First-principles data

## hexagonal B8Sc3Y (P6/mmm), sulfur atom occupying a boron lattice site (SB) (site 1 of 2), 1 in 16
MACE-MPA-0 (machine-learned potential) results
substitution energy: 1.50 eV

## trigonal ordered AlP0.5As0.5 (P3m1), selenium atom occupying a phosphorus lattice site (SeP), under +1.2% of biaxial strain in the (0001) plane, 1 in 9
PBEsol+D3(BJ) results
remark: doubtful: it includes the strain energy of another functional's geometry
substitution energy: 0.42 eV

## tetragonal As2CaPd2(1 0 0) (I4/mmm), 8.6 Å film
LDA results
remark: doubtful
DOS within ~0.2 eV of EF: 0.455 states/eV per atom

## hexagonal ordered Hf0.5Zr0.5N (P-6m2), neutral missing hafnium atom (VHf), 36-atom cell
r2SCAN results
DOS within ~0.4 eV of EF: 0.252 states/eV per atom

## CdMgS2 (P3m1), neutral Mg vacancy, 36-atom cell, from the pure elements
PBE results
E_form: 5.85 eV

## orthorhombic Si4VW(0 1 0) (Cmmm), 15.6 Å film
r²SCAN+rVV10 results
DOS within ~0.2 eV of EF: 0.500 states/eV per atom

## monoclinic ordered Sc0.5In0.25Al0.25N (Cm)
PBE results
mean high-frequency relative permittivity: 8.765
directionally averaged long-wavelength refractive index: 2.961

## full-Heusler MnNi2Sn(1 1 0), 6.4 Å film
PBE results
mean nearest-neighbour (NN) spacing: 2.552 angstrom
film thickness t from the outermost nuclear positions: 4.717 angstrom
minimum nearest-neighbour distance: 2.490 angstrom